Fr2WBr6 (Fm-3m) by BEEF-vdW => DOS near E_F (about ±0.2 eV) 1.599 states/eV per atom
Al3 Ru2 (I4/mmm) by HSE06 hybrid DFT => DOS near E_F (about ±0.2 eV) 0.182 states/eV per atom
Mo1 Pd4 (R-3m), (10-11) face, 4.7 Å film by HSE06 hybrid DFT (remark: doubtful) => DOS near E_F (about ±0.2 eV) 0.595 states/eV per atom
Au1 Zn2 Zr1 (Fm-3m), (110) face, 9.0 Å film by optB88-vdW (remark: doubtful) => DOS near E_F (about ±0.2 eV) 0.468 states/eV per atom
NiBi (nickel bismuthide) (Cmcm), (100) face, 9.2 Å film by HSE03+SOC (remark: doubtful) => DOS near E_F (about ±0.2 eV) 0.434 states/eV per atom
Ge2 Ni1 Sr1 (R-3m) by BEEF-vdW => DOS near E_F (about ±0.2 eV) 0.329 states/eV per atom, Fermi-surface average of v_F 6.653 10⁵ m/s
PtZn3 (I4/mmm) by DFT-LDA => DOS near E_F (about ±0.2 eV) 0.231 states/eV per atom, Fermi-surface average of v_F 9.773 10⁵ m/s
Al1 Pt1 Th1 (P-62m) by r²SCAN+SOC => DOS near E_F (about ±0.2 eV) 0.386 states/eV per atom
B1 Cu1 Ti1 (Cmcm), (001) face, 4.5 Å film by r2SCAN meta-GGA => DOS near E_F (about ±0.2 eV) 0.512 states/eV per atom
YScSb2 (P-3m1), (11-20) surface, 12.6 Å film by r²SCAN+SOC => DOS near E_F (about ±0.2 eV) 0.133 states/eV per atom
Ag1 Cu3 (P4/mmm), (110) face, 5.7 Å film by DFT (PBEsol) (remark: doubtful) => DOS near E_F (about ±0.2 eV) 0.390 states/eV per atom
In1 Sc1 Zn1 (P-62m), (10-10) face, 6.6 Å film by r2SCAN meta-GGA => DOS near E_F (about ±0.2 eV) 0.856 states/eV per atom
In2 Te1 (Cmcm), (010) face, 6.5 Å film by MS0 => DOS near E_F (about ±0.2 eV) 0.348 states/eV per atom
Co1 Ga4 Ru2 Sc1 (R-3m), (11-20) face, 10.6 Å film by HSEsol => DOS near E_F (about ±0.2 eV) 0.392 states/eV per atom
Ag1 Ga1 La6 (I4/mmm) by HSE06 hybrid DFT => DOS near E_F (about ±0.2 eV) 0.972 states/eV per atom
Mn1 Mo1 V2, slab model of the (110) surface, about 8 Å thick, with Co for the outermost Mn by HSEsol (remark: doubtful) => DOS near E_F (about ±0.2 eV) 0.631 states/eV per atom
Al1 Ga2 Pd2 (P-3m1), (11-20) face, 8.4 Å film by r²SCAN+rVV10 (remark: doubtful) => DOS near E_F (about ±0.2 eV) 0.378 states/eV per atom
Fe3Co2Pd (P4/mmm), (101) surface, 10.4 Å film by HSE06 hybrid DFT => DOS near E_F (about ±0.2 eV) 0.305 states/eV per atom, spin polarisation near the Fermi level -19.56 %, maximum site-projected spin moment 3.462 μB
Co1 Rh2 Ru1 (P4/mmm), (110) face, 7.5 Å film by WC => DOS near E_F (about ±0.2 eV) 1.418 states/eV per atom, spin polarisation near the Fermi level -27.50 %, maximum site-projected spin moment 1.746 μB
La3 Ni1 Pt3 (Imm2), (100) face, 8.1 Å film by HSE06 hybrid DFT => DOS near E_F (about ±0.2 eV) 0.431 states/eV per atom
In3 Pt1 Sn2 Y3 (P-62m), (10-10) face, 6.5 Å film by r2SCAN meta-GGA => DOS near E_F (about ±0.2 eV) 0.426 states/eV per atom
Au1 Pd1 Sb2, slab model of the (10-10) surface, about 15 Å thick, with Sn for the outermost Sb by HSE06 hybrid DFT => DOS near E_F (about ±0.2 eV) 0.345 states/eV per atom
Fe2Co (P-6m2), (11-20) surface, 4.9 Å film by DFT (PBEsol) (remark: doubtful) => DOS near E_F (about ±0.2 eV) 1.182 states/eV per atom, spin polarisation near the Fermi level -10.19 %, maximum site-projected spin moment 2.879 μB
In2 Ir1 O6 (P4₂/mnm), (001) face, 19.7 Å film by DFT-LDA => DOS near E_F (about ±0.2 eV) 0.638 states/eV per atom, maximum site-projected spin moment 0.001 μB
Ba1 Cu1 Ir1 Ni1 (R3m), (11-20) face, 4.2 Å film by rMS-RPBEl => DOS near E_F (about ±0.2 eV) 0.725 states/eV per atom, spin polarisation near the Fermi level -56.97 %, maximum site-projected spin moment 0.579 μB
ZrGe (Pnma) by TASK => DOS near E_F (about ±0.2 eV) 0.207 states/eV per atom
Ag3 Au2 Pd2 (C2/m), (110) face, 7.3 Å film by r2SCAN meta-GGA => DOS near E_F (about ±0.2 eV) 0.331 states/eV per atom
Au1 Cu1 Pd4, slab model of the (110) surface, about 12 Å thick by DFT (PBEsol) => DOS near E_F (about ±0.2 eV) 1.388 states/eV per atom
Hf1 Pd2 Pt1, slab model of the (100) surface, about 10 Å thick ({110} on the underlying tetragonal axes), with Ag for the outermost Pd by DFT (PBEsol) => DOS near E_F (about ±0.2 eV) 0.518 states/eV per atom
Pt2Ag3 (I4/mmm) by WC => DOS near E_F (about ±0.2 eV) 0.499 states/eV per atom
Al3 Co2 Zn1 (P4/mmm), (110) face, 6.1 Å film by r²SCAN+rVV10 => DOS near E_F (about ±0.2 eV) 0.329 states/eV per atom, maximum site-projected spin moment 1.276 μB
YSi₂ (yttrium disilicide), slab model of the (110) surface, about 8 Å thick, with La for the outermost Y by rev-vdW-DF2 => DOS near E_F (about ±0.2 eV) 0.423 states/eV per atom